First-principles data

With hybrid DFT (HSE06), we obtain for Ca on Ga's site next to a vacancy of O in β-Ga2O3 (C2/m) (charge +2, spin 1/2, on the Ga site with 4 O at a mean 1.84 Å and the O site with 3 Ga at a mean 1.91 Å, about C1 symmetry, nucleus: Ca with 5 O at 2.10 to 2.71 Å, part of the defect, 2.34 Å from the atom with the most spin) a quadrupole coupling eQVzz/h of ⁴³Ca of 3.68 MHz, a field-gradient asymmetry η of 0.12, a net spin on the atom (in its Voronoi cell) of -0.004 electrons, a net s spin on the atom (in its PAW sphere) of -0.001 electrons and a net d spin on the atom (in its PAW sphere) of -0.002 electrons. Calculations on the complex formed by a substitutional Ca impurity at the Al site and a substitutional Zn impurity at the Al site (CaAl–ZnAl) in wurtzite AlN (charge +1, spin 3/2, about Cs symmetry, nucleus: Ca with 5 N at 2.19 to 2.74 Å, part of the defect, 2.22 Å from the atom with the most spin) with hybrid DFT (HSE06) (remark: a state with opposed spins is lower; the ground state is unsure) yield a quadrupole coupling eQVzz/h of ⁴³Ca of 3.56 MHz, a field-gradient asymmetry η of 0.70, a net spin on the atom (in its Voronoi cell) of 0.126 electrons, a net s spin on the atom (in its PAW sphere) of 0.025 electrons, a net p spin on the atom (in its PAW sphere) of 0.025 electrons and a net d spin on the atom (in its PAW sphere) of 0.088 electrons. With PBEsol on HSE06 geometries, we obtain for the complex formed by a substitutional Ca impurity at the Ga site and a substitutional Fe impurity at the Ga site (CaGa–FeGa) in hexagonal GaN (charge +1, spin 5/2, about Cs symmetry, nucleus: Ca with 4 N at 2.20 to 2.31 Å, part of the defect, 3.2 Å from the atom with the most spin) (remark: the ground state is unsure; not a gapped ground state in this method) a quadrupole coupling eQVzz/h of ⁴³Ca of -1.99 MHz and a net spin on the atom (in its Voronoi cell) of 0.035 electrons. With DD-PBE0 on HSE06 geometries, we obtain for Ca on Y's site next to Zr on Y's site in cubic Y2O3 (Ia-3) (charge +1, spin 1/2, on the Y site with 6 O at a mean 2.28 Å and the Y site with 6 O at a mean 2.28 Å, about C1 symmetry, nucleus: Ca with 6 O at 2.34 to 2.50 Å, part of the defect, 2.5 Å from the atom with the most spin) a quadrupole coupling eQVzz/h of ⁴³Ca of -5.12 MHz and a net spin on the atom (in its Voronoi cell) of 0.000 electrons. With hybrid DFT (HSE06), we obtain for the complex formed by a substitutional Ca impurity at the Zr site and a substitutional Cl impurity at the O site (CaZr–ClO) in monoclinic ZrO2 (P21/c) (charge -2, spin 1/2, on the O site with 3 Zr at a mean 2.09 Å, about C1 symmetry, nucleus: Ca with 6 O at 2.21 to 2.45 Å and 1 Cl at 2.66 Å, part of the defect, 3.63 Å from the atom with the most spin) a quadrupole coupling eQVzz/h of ⁴³Ca of -2.71 MHz, a field-gradient asymmetry η of 0.68, a net spin on the atom (in its Voronoi cell) of 0.001 electrons and a net d spin on the atom (in its PAW sphere) of 0.001 electrons. Calculations on the complex formed by a substitutional Ca impurity at the Al site and H at an interstitial site (Ca_{Al}–H_{i}) in α-Al2O3 (R-3c) (charge +2, spin 1, about C1 symmetry, nucleus: Ca with 6 O at 2.08 to 2.42 Å, part of the defect, 4.11 Å from the atom with the most spin) with PBEsol on HSE06 geometries yield a quadrupole coupling eQVzz/h of ⁴³Ca of 4.71 MHz and a net spin on the atom (in its Voronoi cell) of 0.030 electrons.